Calculated properties

CH3OH on O/Mo(110) at an O precoverage of 8.0 atoms/nm², simulation cell of 1.12 nm² in the surface plane
functional: rev-vdW-DF2
shortest O-Mo distance (adsorbate O, surface Mo): 2.24 Å
adsorbate C–H bond length: 1.10 Å
adsorbate C–O bond length: 1.45 Å
adsorbate O–H bond length: 0.98 Å